Calculated properties

amorphous-phase InGaZnO4, O atom (bonded to 2 In and 1 Ga; 2.74 Å from the defect) at interstitial H (charge +1; as a hydroxyl; nearest metals In at 2.5 Å, Ga at 2.5 Å, Zn at 2.5 Å, In at 2.5 Å and In at 3.0 Å) by r²SCAN (remark: not checked against measurements; a learned potential made the glass; without the cell's charged background, about 0.2 eV higher per unit of positive charge; with the core hole its sign may differ) -> initial-state ΔBE(O 1s) vs. the O mean in the defect-free film -0.08 eV, O 1s binding energy shift in the initial-state approximation, relative to the same atom without the defect 0.28 eV